DFT results

At the DFT (r2SCAN) level, a Zn atom (bonded to 4 O; 3.23 Å from the defect) at interstitial H (charge -1; as a hydroxyl; nearest metals Zn at 2.4 Å, Ga at 2.6 Å, In at 2.6 Å, In at 2.7 Å and Ga at 2.9 Å) in InGaZnO₄ (amorphous, low density, 5.24 g/cm³) (remark: not checked against measurements; a learned potential made the glass; metals trap two of the electrons, and in HSE06 such forms are almost never as stable as charge +1; without the cell's charged background, about 0.2 eV higher per unit of positive charge; with the core hole its sign may differ) shows an initial-state Zn 1s core-level shift (CLS) from the mean Zn binding energy in the defect-free film of -0.14 eV and a Zn 1s binding energy shift in the initial-state approximation, relative to the same atom without the defect of 0.13 eV.